{"compound": "Ru₂IrO₇", "space_group": "P2₁2₁2, No. 18", "method": "r2SCAN+rVV10", "ΔHf [eV/atom]": -1.05}